CH3NC(CH3)NCH* dissociation to CH3NC(CH3)NC* + H* at the (0001) surface of ruthenium
functional: optB88-vdW//rev-vdW-DF2
remark: the same calculation in rev-vdW-DF2 missed its lab check
reaction barrier measured from the adsorbed reactant: 0.63 eV

MoO2(C2H5)I* dissociation to MoO2(C2H4)I* + H* at the (110) surface of molybdenum
functional: RPBE//rev-vdW-DF2
reaction barrier measured from the adsorbed reactant: 0.84 eV